First-principles data

MS1 run on Al5P3AsSb [R3m] finished: calculated band gap = 0.5 eV
B3LYP run on CdIn2SiO6 [R3] finished: calculated band gap = 3.4 eV
HSE06 run on Li4SrP2 [R-3m] finished: calculated band gap = 1.6 eV
r²SCAN run on TiAuGa2 [P4/mmm], on the lattice of TiAuAl2 finished: calculated band gap = 0.0 eV
evGW@r2SCAN run on InMgF3 [Pm-3m] finished: calculated band gap = 5.6 eV
HSE06 run on InAlB2Sb2P2 [Pmm2] finished: calculated band gap = 0.0 eV
HSE06 run on Bi2ScInO [P4/mmm] finished: calculated band gap = 0.0 eV
GGA-PBEsol run on Ga4AlAsP4 [R3m] finished: calculated band gap = 1.2 eV
PBE0-1/3 run on CdZnSn2As4 [I-4] finished: calculated band gap = 1.6 eV
RS-DDH run on ScCuSe2 [P-421m] finished: calculated band gap = 1.4 eV
HSE06 run on HfPd2Al [P4/mmm] finished: calculated band gap = 0.0 eV [experimental value: HfPd2Al (L2_1, Fm-3m): band gap 0 eV (a metal, no gap)]
GGA-PBEsol run on PtMn3B2 [Fmm2] finished: calculated band gap = 0.0 eV